Simulation summary

Compound & System & Method & Remark & Decadic logarithm of the reverse reaction rate constant, k in s⁻¹, at 250 °C & lg of the reactive collision probability at the surface at 250 °C \\
\hline
non-crystalline HfO2 with 6.7 surface OH groups per square nanometer & reaction O-H* + Hf(OtBu)4 → O-Hf(OtBu)3* + tBuOH (Hf(OtBu)4 = tetrakis(tert-butoxo)hafnium) at a full inhibitor layer of trimethoxy(propyl)silane (bound by Si(nPr)(OMe)3 + H* → SiC5H13O2* + CH4O; 2.5 per nm²), less one molecule per cell,, 1.19 nm² slab cell, gas phase at 10 Pa & transition-state theory on r²SCAN+rVV10 & not checked against measurements; from a constrained structure, not a true saddle; one patch of a glass that a learned potential made; the top may be a constrained point on the way into the layer; with estimated vibrations & 7.7 & -12.5 \\